First-principles data

Compound, Symmetry, Functional, Remark, Result, experimental value
Pb3CdSe2Te2, R3m, DFT (PBEsol), -, "elastic stiffness c13 41.48 GPa; elastic stiffness c33 71.29 GPa; elastic stiffness c44 27.01 GPa; Poisson's ratio from the Hill-averaged bulk and shear moduli 0.325; speed of sound (longitudinal, polycrystalline) 3.123 km/s; transverse elastic wave velocity in the polycrystal 1.591 km/s", -
Zr2InS, R3m, DFT (PBEsol), -, elastic stiffness c13 92.10 GPa; elastic stiffness c33 171.8 GPa; elastic stiffness c44 80.77 GPa; direction-averaged Drude plasma frequency 3.566 eV; in-plane Drude plasma frequency 4.061 eV; unscreened plasma frequency along c 2.272 eV, -
CdScAsS, R3m, DFT (PBEsol), -, "elastic stiffness c13 47.66 GPa; elastic stiffness c33 88.40 GPa; elastic stiffness c44 8.14 GPa; Poisson's ratio from the Hill-averaged bulk and shear moduli 0.411; speed of sound (longitudinal, polycrystalline) 4.128 km/s; transverse elastic wave velocity in the polycrystal 1.606 km/s", -
V2AuCu, P4/mmm, DFT (PBEsol), -, elastic stiffness c13 143.1 GPa; elastic stiffness c33 289.8 GPa; elastic stiffness c44 123.3 GPa; direction-averaged Drude plasma frequency 5.245 eV; in-plane Drude plasma frequency 5.729 eV; unscreened plasma frequency along c 4.111 eV, -
Ti2Pt2GeSi, R3m, DFT (PBEsol), -, "elastic stiffness c13 113.0 GPa; elastic stiffness c33 294.1 GPa; elastic stiffness c44 60.97 GPa; Poisson's ratio from the Hill-averaged bulk and shear moduli 0.325; speed of sound (longitudinal, polycrystalline) 5.259 km/s; transverse elastic wave velocity in the polycrystal 2.680 km/s", -
AgLu2AsSe2, I-4m2, DFT (PBEsol), -, "elastic stiffness c13 48.44 GPa; elastic stiffness c33 50.62 GPa; elastic stiffness c44 6.54 GPa; Poisson's ratio from the Hill-averaged bulk and shear moduli 0.441; speed of sound (longitudinal, polycrystalline) 3.032 km/s; transverse elastic wave velocity in the polycrystal 0.986 km/s", -
Zr2AgCu, P4/mmm, DFT (PBEsol), -, "elastic stiffness c13 103.7 GPa; elastic stiffness c33 180.6 GPa; elastic stiffness c44 67.49 GPa; Poisson's ratio from the Hill-averaged bulk and shear moduli 0.338; speed of sound (longitudinal, polycrystalline) 4.620 km/s; transverse elastic wave velocity in the polycrystal 2.284 km/s", -
BeGeN2, I-42d, r2SCAN meta-GGA, -, "elastic stiffness c13 140.4 GPa; elastic stiffness c33 358.2 GPa; elastic stiffness c44 204.6 GPa; Poisson's ratio from the Hill-averaged bulk and shear moduli 0.203; speed of sound (longitudinal, polycrystalline) 9.137 km/s; transverse elastic wave velocity in the polycrystal 5.576 km/s", -
CsRbLu2O4, P-6m2, DFT (PBEsol), -, "elastic stiffness c13 35.98 GPa; elastic stiffness c33 171.9 GPa; elastic stiffness c44 29.17 GPa; Poisson's ratio from the Hill-averaged bulk and shear moduli 0.267; speed of sound (longitudinal, polycrystalline) 4.497 km/s; transverse elastic wave velocity in the polycrystal 2.537 km/s", -
Cr2Ga, I4/mmm, DFT (PBEsol), -, "elastic stiffness c13 146.9 GPa; elastic stiffness c33 303.3 GPa; elastic stiffness c44 101.3 GPa; Poisson's ratio from the Hill-averaged bulk and shear moduli 0.285; speed of sound (longitudinal, polycrystalline) 6.650 km/s; transverse elastic wave velocity in the polycrystal 3.648 km/s", -
VMn2, I4/mmm, HISS, -, "elastic stiffness c13 110.6 GPa; elastic stiffness c33 551.6 GPa; elastic stiffness c44 157.1 GPa; Poisson's ratio from the Hill-averaged bulk and shear moduli 0.220; speed of sound (longitudinal, polycrystalline) 7.920 km/s; transverse elastic wave velocity in the polycrystal 4.747 km/s", -
LiNbO3-type MgTiO3, R3c, DFT (PBEsol), -, "elastic stiffness c13 99.59 GPa; elastic stiffness c33 266.7 GPa; elastic stiffness c44 74.72 GPa; Poisson's ratio from the Hill-averaged bulk and shear moduli 0.289; speed of sound (longitudinal, polycrystalline) 8.532 km/s; transverse elastic wave velocity in the polycrystal 4.649 km/s", "MgTiO3 (ilmenite structure, R-3): longitudinal speed of sound = 8.38 km/s (polycrystal), transverse speed of sound = 4.49 km/s (polycrystal)"
Hf2MoRu, P4/mmm, DFT (PBEsol), -, "elastic stiffness c13 127.9 GPa; elastic stiffness c33 328.7 GPa; elastic stiffness c44 62.12 GPa; Poisson's ratio from the Hill-averaged bulk and shear moduli 0.333; speed of sound (longitudinal, polycrystalline) 4.617 km/s; transverse elastic wave velocity in the polycrystal 2.309 km/s", -
ZrZnGa2, P4/mmm, DFT (PBEsol), -, elastic stiffness c13 67.17 GPa; elastic stiffness c33 219.0 GPa; elastic stiffness c44 70.45 GPa; direction-averaged Drude plasma frequency 5.982 eV; in-plane Drude plasma frequency 5.899 eV; unscreened plasma frequency along c 6.146 eV, -
NaHfS2, R-3m, DFT (PBEsol), -, elastic stiffness c13 37.77 GPa; elastic stiffness c33 98.59 GPa; elastic stiffness c44 39.26 GPa; direction-averaged Drude plasma frequency 4.243 eV; in-plane Drude plasma frequency 5.090 eV; unscreened plasma frequency along c 1.478 eV, -
Sc5FeS6, P-31m, DFT (PBEsol), not the ground state, "elastic stiffness c13 86.69 GPa; elastic stiffness c33 199.9 GPa; elastic stiffness c44 84.74 GPa; maximum spin magnetic moment on a single atom 2.477 Bohr magnetons; Poisson's ratio from the Hill-averaged bulk and shear moduli 0.262; speed of sound (longitudinal, polycrystalline) 6.873 km/s", -
SrAgIn2, R3m, DFT (PBEsol), -, elastic stiffness c13 27.83 GPa; elastic stiffness c33 44.99 GPa; elastic stiffness c44 19.43 GPa; direction-averaged Drude plasma frequency 4.853 eV; in-plane Drude plasma frequency 5.207 eV; unscreened plasma frequency along c 4.053 eV, -
HfPt2S4Se2, P-3m1, rev-vdW-DF2, -, elastic stiffness c13 23.17 GPa; elastic stiffness c33 32.26 GPa; elastic stiffness c44 18.37 GPa; Poisson's ratio from the Hill-averaged bulk and shear moduli 0.232, -
CsRbCa2Bi2, P4mm, BLYP, -, "elastic stiffness c13 9.07 GPa; elastic stiffness c33 19.84 GPa; elastic stiffness c44 5.20 GPa; Poisson's ratio from the Hill-averaged bulk and shear moduli 0.265; speed of sound (longitudinal, polycrystalline) 2.396 km/s; transverse elastic wave velocity in the polycrystal 1.355 km/s", -
Rh2MgIn, P4/mmm, HSE06 hybrid DFT, -, "elastic stiffness c13 102.6 GPa; elastic stiffness c33 239.1 GPa; elastic stiffness c44 91.84 GPa; Poisson's ratio from the Hill-averaged bulk and shear moduli 0.265; speed of sound (longitudinal, polycrystalline) 5.290 km/s; transverse elastic wave velocity in the polycrystal 2.990 km/s", -
Rb2AgIrCl6, P-3m1, DFT (PBEsol), -, "elastic stiffness c13 4.35 GPa; elastic stiffness c33 26.89 GPa; elastic stiffness c44 1.70 GPa; Poisson's ratio from the Hill-averaged bulk and shear moduli 0.328; speed of sound (longitudinal, polycrystalline) 2.163 km/s; transverse elastic wave velocity in the polycrystal 1.095 km/s", -
ZrNbCB, P4/mmm, DFT (PBEsol), -, elastic stiffness c13 104.3 GPa; elastic stiffness c33 553.6 GPa; elastic stiffness c44 133.3 GPa; direction-averaged Drude plasma frequency 3.368 eV; in-plane Drude plasma frequency 3.325 eV; unscreened plasma frequency along c 3.454 eV, -
LaPtP, P-6m2, DFT (PBEsol), -, elastic stiffness c13 77.55 GPa; elastic stiffness c33 153.4 GPa; elastic stiffness c44 50.57 GPa; direction-averaged Drude plasma frequency 2.766 eV; in-plane Drude plasma frequency 2.909 eV; unscreened plasma frequency along c 2.454 eV, -
CdCaTe2, P4/mmm, DFT-LDA, -, "elastic stiffness c13 24.65 GPa; elastic stiffness c33 103.3 GPa; elastic stiffness c44 13.48 GPa; Poisson's ratio from the Hill-averaged bulk and shear moduli 0.306; speed of sound (longitudinal, polycrystalline) 3.722 km/s; transverse elastic wave velocity in the polycrystal 1.970 km/s", -